formula & symmetry & case & observed & theory & remark & result \\
\hline
PbSnGe$_2$ & P-4m2, tetragonal & -1% (110) biaxial strain & - & DFT (PBEsol) & - & a 4.389 Å; c lattice constant 6.148 Å; calculated density 6.607 g/cm³; avg. NN distance r$_{NN}$ 2.667 Å; minimum first-shell distance around Pb 2.705 Å; maximum first-shell Pb–neighbour separation r$_{max}$ 2.705 Å \\
In2GaAlO6 & Cm & - & - & DFT (r2SCAN) & - & electron effective mass m* 0.26 m0 \\
Mo$_6$W & Fmmm, orthorhombic & -3% (010) biaxial strain & - & DFT (PBEsol) & - & a 3.038 Å; cell length b 4.552 Å; c lattice constant 30.13 Å; calculated density 12.11 g/cm³; avg. NN distance r$_{NN}$ 2.631 Å; minimum first-shell distance around W 2.647 Å \\
ordered Ga$_{0.5}$In$_{0.5}$As$_{0.5}$Sb$_{0.5}$ & P3m1, trigonal & - & - & PBE+D3 & - & lowest zone-center optical phonon frequency (negative if imaginary) 37.89 1/cm \\
Zr$_2$LaCsO$_6$ & Amm2, orthorhombic & under uniaxial strain of -1% in the [010] direction & - & DFT (PBE) & doubtful & electron effective mass m* 0.78 m0 \\
AgLiCl$_2$ & R-3m, rhombohedral & - & - & PBE+D3(BJ) & - & electron effective mass m* 0.39 m0 \\
beta-MoHg$_2$O$_4$ & - & under uniaxial strain of +1.6% in the [001] direction & - & PET-OMat-S+D3(BJ) (machine-learned potential) & - & mean atomic volume 18.3 Å^3/atom \\
GaAl2As3 & I-4m2 & +1% uniaxial strain along [001] & - & TASK & doubtful & electron effective mass m* 0.19 m0 \\
Ni4GeSi3 & R3 & +2.4% uniaxial strain along [1-100] & - & DFT (PBE) & - & density of electronic states g(E) within roughly 0.2 eV on either side of the Fermi level 0.340 states/eV per atom; strain energy E$_s$ 2.344 meV atom⁻¹; uniaxial tensile stress (negative in compression) 2.489 GPa \\
CdNi$_2$Ru & Fm-3m, cubic & - & - & MS2 & - & density of electronic states g(E) within roughly 0.2 eV on either side of the Fermi level 0.856 states/eV per atom; mean Fermi speed 2.583 10⁵ m/s; spin polarization P close to the Fermi level -29.88 %; largest single-site spin moment (m$_{max}$) 1.341 μB \\
AlScO$_3$ & I4/mcm, tetragonal & pressure: 4 GPa & AlScO3 (perovskite, Pnma) at ambient pressure: density 4.28 g/cm³ & DFT (PBEsol) & - & a 5.064 Å; c lattice constant 7.145 Å; calculated density 4.348 g/cm³; avg. NN distance r$_{NN}$ 1.899 Å; minimum first-shell distance around Al 1.786 Å; maximum first-shell Al–neighbour separation r$_{max}$ 1.873 Å \\
CdCo2O3 & C2/m & +2% biaxial strain in the (001) plane & - & PBEsol+U & - & magnetization M 0.00 μ_B/atom \\
ordered In$_{0.4}$Ga$_{0.4}$Al$_{0.2}$P & R3m, rhombohedral & -2.4% (0001) biaxial strain & - & DFT (r2SCAN) & - & hole effective mass (harmonic mean over directions) 0.307 m0; strain energy E$_s$ 14.96 meV atom⁻¹; average in-plane normal stress (+ tensile, − compressive) -4.506 GPa \\
ordered In$_{0.5}$Ga$_{0.5}$N & P3m1, trigonal & under uniaxial strain of -1.5% in the [11-20] direction & - & DFT (PBEsol) & - & lowest zone-center optical phonon frequency (negative if imaginary) 103.6 1/cm \\
Sr2Co2O5 & Cc & - & - & PBE+U & - & magnetization M 0.00 μ_B/atom \\
Li3Hg & Fm-3m & +1.6% biaxial strain in the (110) plane & - & DFT (r2SCAN) & - & density of electronic states g(E) within roughly 0.2 eV on either side of the Fermi level 0.390 states/eV per atom; mean Fermi speed 8.425 10⁵ m/s \\
FeP & F-43m & - & - & DFT (PBE) & - & theoretical band gap 0.00 eV \\
Sn$_2$W & P6$_2$22, hexagonal & - & - & DFT (r2SCAN) & - & E$_f$ 0.57 eV per atom \\
Na3LiCl3I & R3m & -1% biaxial strain in the (0001) plane & - & DFT (PBEsol) & - & a 3.980 Å; c lattice constant 39.96 Å; calculated density 2.810 g/cm³; avg. NN distance r$_{NN}$ 2.792 Å; minimum first-shell distance around I 3.089 Å; maximum first-shell I–neighbour separation r$_{max}$ 3.089 Å \\
CoFe$_4$ & Fmmm, orthorhombic & +1% (001) biaxial strain & - & DFT (PBEsol) & - & maximum first-shell Co–neighbour separation r$_{max}$ 2.449 Å; lattice strain Δd/d$_0$ of the (001) planes -0.779 % \\
ordered GaP$_{0.5}$As$_{0.5}$ & P-4m2, tetragonal & - & GaP0.5As0.5 (alloy, F-43m): smallest direct gap 2.04 eV (polycrystal, 1e+17 carriers per cm³, 300 K, electroreflectance) & hybrid DFT (HSE06) & - & theoretical lowest direct band-gap energy E$_{dir}$ 1.720 eV \\
antifluorite SnMg$_2$ & Fm-3m, cubic & - & - & PBE+D3(BJ) & - & lowest zone-center optical phonon frequency (negative if imaginary) 198.3 1/cm \\
AlGa$_2$Sb$_2$As & P3m1, trigonal & - & - & PET-OMat-S (machine-learned potential) & - & lowest zone-center optical phonon frequency (negative if imaginary) 41.15 1/cm \\
CdPbSe$_2$ & P4/mmm, tetragonal & pressure: 1.5 GPa & - & BLYP & - & density of electronic states g(E) within roughly 0.2 eV on either side of the Fermi level 0.178 states/eV per atom; mean Fermi speed 5.488 10⁵ m/s \\